Calculated properties

compound & case & method & remark & final-state contribution to the Al 2p3/2 core-level shift relative to the substrate peak [eV] \\
\hline
AlN(0001) surface with three F atoms per four surface Al atoms & surface Al atom (bonded to 3 N and F; 1.9 Å below the adsorbate-free surface's top heavy atom; one of 2 alike) beside reacted SiCl4 (split into Cl3Si (on F) and Cl (on Al)), 1.00 nm⁻² coverage & r2SCAN ΔSCF on r2SCAN+rVV10 geometries & its lab check passed, but had no case like this; the slab has an unscreened polarization field; other products may be lower & 0.23 \\